Simulation summary

the gas-phase dissociation PtCl2(cod) → PtCl2 + cod, cod: 1,5-cyclooctadiene; PBE0-D3(BJ)//ωB97X-D3(BJ) (remark: not checked against measurements); D_0: 3.43 eV
a-In$_2$O$_3$, In atom (bonded to 7 O; 3.68 Å from the defect) at interstitial H (charge -1; as a hydroxyl; nearest metals In at 2.6 Å, In at 2.7 Å, In at 2.7 Å, In at 2.7 Å and In at 2.9 Å); r2SCAN (remark: such values missed their lab check, which had only other elements; a learned potential made the glass; it may ionize in a larger cell; metals trap two of the electrons, and in HSE06 such forms are almost never as stable as charge +1); indium-115 quadrupolar coupling C_Q: 149 MHz; electric-field-gradient (EFG) asymmetry η: 0.53
gaseous triplet CuH(hfac)I, hfac: hexafluoroacetylacetonate; ωB97X-D3(BJ) (remark: a species has a lower, rearranged form; a species is a high-lying triplet, not what would really form); dipole moment μ: 2.13 D
1T-HfS$_2$, Bi$_{Hf}$; DD-RSH-CAM; nearest-neighbor Bi-S distance (charge state 0): 2.67 Å; off-center displacement of Bi (charge state 0): 0.01 Å; nearest-neighbor Bi-S distance (charge state -1): 2.70 Å; off-center displacement of Bi (charge state -1): 0.01 Å
isolated TiO$_2$(001) slab of 6 cation planes built from the α-PbO$_2$-like Pbcn phase, indexed using lattice parameters 4.5, 5.5 and 4.9 Å, 2×1 simulation cell, 3 H$_2$O per 50 Å² added to each of the two surfaces; r2SCAN on r2SCAN+rVV10 geometries (remark: not checked against measurements; sensitive to the arrangement of H); absolute vacuum-level difference between the two surfaces: 0.00 eV
single interstitial Ru atom in a-Y$_2$O$_3$, +3 charge state, Fermi level at the middle of the gap, averaged over supercells using the most stable site in each; HSE06 on r2SCAN geometries (remark: not checked against measurements; a learned potential made the glass; the glass settled further in some cells); formation energy with μ_Ru set to the energy of an isolated Ru atom: -3.38 eV
a-InGaZnO$_4$, O atom (bonded to 2 In and 2 Ga; 2.78 Å from the defect) at an O vacancy (charge +2; the missing O was bonded to 2 In and 2 Ga; nearest metals In at 2.2 Å, Ga at 2.3 Å, Ga at 2.4 Å, In at 2.7 Å and Ga at 3.3 Å); HSE06 on r2SCAN geometries (remark: such values missed their lab check; a learned potential made the glass); oxygen-17 quadrupolar coupling C_Q: -3.44 MHz
corundum (Al$_2$O$_3$), C$_{Al}$–V$_{O}$ complex, net spin moment: 0 μB for charge +1, 1 μB for charge 0, metastable defect configuration for charge +1; DD-r2SCAN (remark: it has rearranged away from the named sites; one charge is never the lowest (negative U); such barriers missed their lab check, and real ones can be far lower); classical activation energy for electron capture at charge +1, from the CC diagram: 1.76 eV; activation barrier for capture of an electron at charge +1, Marcus model: 1.46 eV; classical thermal barrier for hole capture from the 1D configuration-coordinate model, starting charge state 0: 1.47 eV; Marcus hole-capture barrier, q = 0: 1.21 eV